Calculated properties

Calculations on a slab model of the monoclinic Hf₀.₅Zr₀.₅O₂ (100) surface (P21/c, free-standing, 6 cation layers) (Hf/Zr/Hf/Zr plane sequence, 1 O replaced per side per 27 Å² cell, with 2 F for every O removed) with r2SCAN+rVV10 (remark: not checked against measurements) yield a γ_surf (mean of both faces, relative to the crystal and free HF and H2O at 0 K) of 0.56 J/m2, a relative energy (references: monoclinic P21/c bulk, free HF and free H₂O, 0 K) of 160.6 meV per cation, a ΔE per O → 2 F exchange vs. the bare slab (HF in, H₂O out, negative if favorable) of -2.572 eV, an absolute difference in E_vac between the top and bottom surfaces of 0.11 eV and an ionization potential change ΔI compared with the bare slab (bulk valence band top to vacuum level, both faces averaged) of 1.21 eV. Calculations on the reaction H₂* + Cl* → HCl* + H* on Ru(0001) precovered with 6.9 Cl per nm² (slab area 1.02 × 10⁻¹⁴ cm² per cell) with RPBE//rev-vdW-DF2 yield an activation energy Ea (reference: reactants adsorbed separately) of 1.05 eV. With DFT (r2SCAN), we obtain for an In atom (bonded to 5 O at 2.05 to 2.26 Å) in low-density amorphous InGaZnO₄ (4.75 g/cm³) (defect-free, melt-quenched sample 1) (remark: such values missed their lab check, which had only other elements; a learned potential made the glass) a ¹¹⁵In NQCC (C_Q) of 390 MHz and a ηQ of 0.48. Calculations on an O vacancy (charge +1; the missing O was bonded to 1 In, 1 Ga and 1 Zn; nearest metals Zn at 2.1 Å, In at 2.4 Å, Ga at 2.4 Å, Ga at 2.6 Å and Zn at 3.2 Å) in amorphous oxide with a metal composition of In:Ga:Zn = 3:2:1 with LAK on r2SCAN geometries (remark: not checked against measurements; a learned potential made the glass; this form is never the stable one in HSE06) yield an In, Ga and H hyperfine-induced ESR width (SD of the full spectrum about its centre) of 124.1 mT, a root-mean-square width of the entire electron spin resonance spectrum arising from indium, gallium and hydrogen hyperfine interactions (neglecting the nucleus that broadens it most) of 51.0 mT and a spin-density participation ratio normalised to a cell of about 170 atoms of 0.049. Calculations on the reaction MoO2Br2 → MoO2Br2* (between the inhibitors) at a full inhibitor layer of bis(dimethylamino)dimethylsilane (bound by SiMe2(NMe2)2 → SiC6H17N2* + ½ H2; 2.0 per nm²) on clean Mo(110) (1.54 nm² of surface per supercell) with optB88-vdW//r2SCAN+rVV10 (remark: not checked against measurements; the adsorbed precursor is ionized, so this holds only at about one per cell; the inhibitors move aside, over an unknown barrier; the top may be a constrained point on the way into the layer) yield an Ea from the adsorbed state of 0.28 eV. Calculations on the etch step *Ir + *O → IrO(g) (the Ir is an adatom, and takes O from the terrace) on Ir(111) with 1.0 O per nm² on its terrace (1.02 nm² cell) with transition-state theory on rev-vdW-DF2//r2SCAN+rVV10 (remark: not checked against measurements; a higher saddle may lie on the way; its electronic state is in doubt; the products lie above the transition state) yield a log10 of the rate constant for crossing the barrier (in s⁻¹) at 25 °C of 3.6, a log10 of the rate constant for crossing the barrier (in s⁻¹) at 250 °C of 7.7 and a log10 of the rate constant for crossing the barrier (in s⁻¹) at 600 °C of 9.8. Calculations on an As_{B} center in cubic BN with hybrid DFT (HSE06) (remark: a further charge may be stable) yield a highest stable defect charge state of 2 e and a q_min (lowest stable charge state) of 0.00 e. With r2SCAN on r2SCAN+rVV10 geometries, we obtain for a surface Hf atom (bonded to 7 O; 1.9 Å below the adsorbate-free surface's top heavy atom) beside reacted F2 (split into 2 × F (on Hf)) on hydroxylated monoclinic HfO2(-111), with 2.3 terminal OH and 2.3 bridging OH per nm² (coverage 0.76 per nm²) (remark: other products may be lower) a ground-state Bader charge of Hf of 2.63 e and a final-state Bader charge of Hf, including the core-hole charge of 2.79 e.